First-principles data

According to r²SCAN+rVV10, CdMg2Se3 [Cc, no. 9] has a κ_L along a at 300 K (BTE, r2SCAN) of 5.54 W m-1 K-1, a lattice thermal cond. κ_latt ∥ b (T = 300 K, r2SCAN, Boltzmann eq.) of 4.89 W m-1 K-1, a lattice thermal conductivity κ_L in the c direction at 300 K from the phonon BTE with the r2SCAN functional of 5.57 W m-1 K-1, a phonon mean free path at 50% cumulative lattice thermal conductivity at 300 K (BTE, r2SCAN) of 118.5 nm, an isotropic average of the lattice thermal conductivity tensor at 300 K without isotopic disorder (phonon Boltzmann equation, r2SCAN meta-GGA) of 5.44 W m-1 K-1 and a fractional four-phonon contribution to the inverse lifetime of heat-carrying phonons at 300 K from Boltzmann transport theory at the r2SCAN level of 15.8 %. At the r²SCAN with independent particles and HSE06's gap level, ZrGe2O6 [Pbcn, no. 60] shows an Abbe number of 45.4, a polarization-dependent absorption edge shift of 0.55 eV, an ε_∞ (IPA) of 4.09, a photovoltaic efficiency limit for an absorber thickness of 500 nm of 0.0 % and a linear absorption coefficient at a wavelength of 589 nm of 0.00 per μm. According to r²SCAN, the (116) surface plane of Fe2HoSi2 [I4/mmm, no. 139] has a work function of 4.1 eV. According to r²SCAN, Tb3GaTe2 [C2/m] (remark: 4f moments left out) has a net magnetic moment μ of 0.0 Bohr magnetons per atom.